| crystal | functional | remark | result | observed |
|---|---|---|---|---|
| ZnCdSe (Zn fraction 0.5625)/Hg0.125Zn0.4375Cd0.0625Mg0.375Se heterojunction on Zn0.625Cd0.375Se(001) | HSE06 with spin–orbit coupling | - | electron barrier from the first layer into the second 0.133 eV; hole barrier from the first layer into the second 0.149 eV; calculated first layer's gap 1.80 eV; calculated second layer's gap 2.08 eV | - |
| ZnCdSe (Zn fraction 0.4375)/Cd0.25Mg0.75S0.4375Se0.5625 heterojunction on Zn0.375Cd0.625Se(001) | HSE06 with spin–orbit coupling | - | electron barrier from the first layer into the second 0.657 eV; hole barrier from the first layer into the second 0.737 eV; calculated first layer's gap 1.67 eV; calculated second layer's gap 3.06 eV | - |
| SiGe (Ge fraction 0.9375)/SiGe (Ge fraction 0.3125) heterojunction on Si(001) | HSE06 with spin–orbit coupling | - | electron barrier from the first layer into the second -0.257 eV; hole barrier from the first layer into the second 0.655 eV; calculated first layer's gap 0.498 eV; calculated second layer's gap 0.896 eV | - |
| Ge/In0.3125Al0.6875As0.9375P0.0625 heterojunction on GaAs(110) | HSE06 with spin–orbit coupling | this method failed a lab check: barrier for electrons | electron barrier from the first layer into the second 0.0243 eV | - |
| GaN/AlGaN (Al fraction 0.5625) heterojunction on GaN(0001) | HSE06 with spin–orbit coupling | - | electron barrier from the first layer into the second 0.648 eV; calculated first layer's gap 3.22 eV; calculated second layer's gap 4.22 eV | - |
| AlGaSb (Al fraction 0.5625)/GaSb heterojunction on GaSb(001) | HSE06 with spin–orbit coupling | - | electron barrier from the first layer into the second -0.396 eV; hole barrier from the first layer into the second -0.247 eV; calculated first layer's gap 1.23 eV; calculated second layer's gap 0.589 eV | - |
| SiGe (Ge fraction 0.15625)/Si0.59375Ge0.28125Sn0.125 heterojunction on Si(001) | HSE06 with spin–orbit coupling | - | electron barrier from the first layer into the second 0.0255 eV; hole barrier from the first layer into the second -0.551 eV; calculated first layer's gap 1.00 eV; calculated second layer's gap 0.475 eV | - |
| Hg0.6875Mg0.3125S/Hg0.375Mg0.625S on MgS0.3125Se0.6875(001) | HSE06 with spin–orbit coupling | - | electron barrier from the first layer into the second 0.645 eV; hole barrier from the first layer into the second 0.336 eV; calculated first layer's gap 1.33 eV; calculated second layer's gap 2.31 eV | - |
| Hg0.125Cd0.5625Mg0.3125Te/HgMgTe (Hg fraction 0.0625) heterojunction on CdTe(001) | HSE06 with spin–orbit coupling | - | electron barrier from the first layer into the second 0.760 eV; hole barrier from the first layer into the second 0.443 eV; calculated first layer's gap 1.48 eV; calculated second layer's gap 2.68 eV | - |
| InAlAs (In fraction 0.75)/InAlAs (In fraction 0.1875) heterojunction on InP(001) | HSE06 with spin–orbit coupling | - | electron barrier from the first layer into the second 0.601 eV; hole barrier from the first layer into the second 0.274 eV; calculated first layer's gap 0.878 eV; calculated second layer's gap 1.75 eV | - |
| CdMgSe (Cd fraction 0.875)/ZnTe heterojunction on ZnTe(110) | HSE06 with spin–orbit coupling | - | electron barrier from the first layer into the second 1.24 eV; hole barrier from the first layer into the second -0.866 eV; calculated first layer's gap 1.62 eV; calculated second layer's gap 1.99 eV | - |
| CdS0.3125Se0.125Te0.5625/CdTe heterojunction on MgSe0.3125Te0.6875(001) | HSE06 with spin–orbit coupling | - | electron barrier from the first layer into the second 0.378 eV; hole barrier from the first layer into the second -0.389 eV; calculated first layer's gap 1.23 eV; calculated second layer's gap 1.22 eV | - |
| AlN/In0.125Al0.875N on In0.125Al0.875N(0001) | HSE06 with spin–orbit coupling | - | electron barrier from the first layer into the second -0.788 eV; calculated first layer's gap 5.25 eV; calculated second layer's gap 4.40 eV | - |
| GaAs/Al0.75Ga0.25As on GaAs(110) | HSE06 with spin–orbit coupling | - | electron barrier from the first layer into the second 0.219 eV; hole barrier from the first layer into the second 0.431 eV; calculated first layer's gap 1.30 eV; calculated second layer's gap 1.95 eV | - |
| Si0.25Ge0.75/Ge0.96875Sn0.03125 on Si0.25Ge0.75(001) | HSE06 with spin–orbit coupling | - | electron barrier from the first layer into the second -0.0103 eV; hole barrier from the first layer into the second -0.323 eV; calculated first layer's gap 0.925 eV; calculated second layer's gap 0.591 eV | - |
| Ca0.5Pb0.5SnO3/KTaO3 heterojunction on SrSnO3(001) | a dielectric-dependent hybrid with spin–orbit coupling | this method failed a lab check: barrier for electrons | electron barrier from the first layer into the second -0.235 eV | - |
| Al0.5625Ga0.4375As0.0625P0.9375/Al0.625Ga0.375As on GaAs(001) | HSE06 with spin–orbit coupling | - | electron barrier from the first layer into the second 0.391 eV; hole barrier from the first layer into the second -0.250 eV; calculated first layer's gap 1.81 eV; calculated second layer's gap 1.95 eV | - |
| MgS/HgMgS (Hg fraction 0.0625) heterojunction on ZnSe(001) | HSE06 with spin–orbit coupling | - | electron barrier from the first layer into the second -0.462 eV; hole barrier from the first layer into the second -0.268 eV; calculated first layer's gap 4.54 eV; calculated second layer's gap 3.81 eV | - |
| Ge/SiGe (Ge fraction 0.15625) heterojunction on Si0.5625Ge0.4375(001) | HSE06 with spin–orbit coupling | - | electron barrier from the first layer into the second -0.529 eV; hole barrier from the first layer into the second 0.748 eV; calculated first layer's gap 0.672 eV; calculated second layer's gap 0.891 eV | - |
| K0.5Na0.5TaO3/Ba0.5Sr0.5TiO3 on K0.5Ag0.5NbO3(001) | a dielectric-dependent hybrid with spin–orbit coupling | this method failed a lab check: barrier for electrons | electron barrier from the first layer into the second -0.206 eV | - |
| β-(Al0.375Ga0.625)2O3/β-Al0.75In0.5Ga0.75O3 heterojunction on β-Ga2O3(−201) | a dielectric-dependent hybrid with spin–orbit coupling | - | electron barrier from the first layer into the second -0.359 eV; calculated first layer's gap 5.73 eV; calculated second layer's gap 4.97 eV | - |
| InGaSb (In fraction 0.5)/In0.375Al0.375Ga0.25As0.5Sb0.5 heterojunction on GaSb(001) | HSE06 with spin–orbit coupling | - | electron barrier from the first layer into the second -0.0364 eV; hole barrier from the first layer into the second 0.548 eV; calculated first layer's gap 0.328 eV; calculated second layer's gap 0.839 eV | - |
| Al0.9375Ga0.0625N/Al0.75Ga0.25N on GaN(0001) | HSE06 with spin–orbit coupling | - | electron barrier from the first layer into the second -0.323 eV; calculated first layer's gap 4.93 eV; calculated second layer's gap 4.54 eV | - |
| LaGaO3/CaHf0.75Ti0.25O3 heterojunction on SrTiO3(001) | a dielectric-dependent hybrid with spin–orbit coupling | this method failed a lab check: barrier for electrons | electron barrier from the first layer into the second -0.753 eV | - |
| GaAs0.125P0.875/In0.25Ga0.75As0.8125P0.1875 on GaAs(001) | HSE06 with spin–orbit coupling | - | electron barrier from the first layer into the second -0.214 eV; hole barrier from the first layer into the second -0.235 eV; calculated first layer's gap 1.61 eV; calculated second layer's gap 1.17 eV | - |
| InGaAs (In fraction 0.9375)/InAsP (P fraction 0.5) heterojunction on GaSb(110) | HSE06 with spin–orbit coupling | - | electron barrier from the first layer into the second 0.159 eV; hole barrier from the first layer into the second 0.153 eV; calculated first layer's gap 0.214 eV; calculated second layer's gap 0.526 eV | - |
| InGaAs (In fraction 0.5)/InP heterojunction on InP(001) | HSE06 with spin–orbit coupling | - | electron barrier from the first layer into the second 0.292 eV; hole barrier from the first layer into the second 0.440 eV; calculated first layer's gap 0.652 eV; calculated second layer's gap 1.38 eV | - |
| KTa0.75Sb0.25O3/Sr0.5Ca0.5Sn0.25Ti0.75O3 heterojunction on K0.5Ag0.5TaO3(001) | a dielectric-dependent hybrid with spin–orbit coupling | this method failed a lab check: barrier for electrons | electron barrier from the first layer into the second 0.178 eV | - |
| InAs/Zn0.5Cd0.5Se0.6875Te0.3125 heterojunction on InAs(110) | HSE06 with spin–orbit coupling | this method failed a lab check: barrier for electrons | electron barrier from the first layer into the second 0.536 eV | - |
| Ge/Si heterojunction on Ge(001) | HSE06 with spin–orbit coupling | - | electron barrier from the first layer into the second -0.769 eV; hole barrier from the first layer into the second 0.522 eV; calculated first layer's gap 0.716 eV; calculated second layer's gap 0.469 eV | the interface of Ge with Si: conduction band offset 0.16 eV (in size, average, amorphous or crystalline overlayers on (111), photoemission); the interface of Si with Ge: valence band offset 0.4 eV (in size, (111) face, Si deposited on cleaved Ge(111), photoemission) |
| InGaAs (In fraction 0.125)/Al0.75Ga0.25As0.625Sb0.375 heterojunction on GaAs(001) | HSE06 with spin–orbit coupling | - | electron barrier from the first layer into the second 0.328 eV; hole barrier from the first layer into the second -0.200 eV; calculated first layer's gap 1.09 eV; calculated second layer's gap 1.22 eV | - |
| In0.875Al0.125As0.6875P0.3125/In0.3125Al0.6875As0.625P0.375 heterojunction on InP(001) | HSE06 with spin–orbit coupling | - | electron barrier from the first layer into the second 0.569 eV; hole barrier from the first layer into the second 0.244 eV; calculated first layer's gap 0.894 eV; calculated second layer's gap 1.71 eV | - |